Computed values

compound  symmetry  case  functional  remark  result
rhombohedral O6 Si1 Sn1 Zn2  #146  +3% biaxial strain in the (0001) plane, other dimensions held  PBE  -  mean distance to the nearest neighbour 1.915 Å; shortest distance from Si to its first shell of neighbours 1.804 Å; longest distance from Si to its first shell of neighbours 1.910 Å
hexagonal S1 Se1 V1  #186  -  PBE  doubtful: it includes the strain energy of another functional's geometry  formation energy -0.8 eV per atom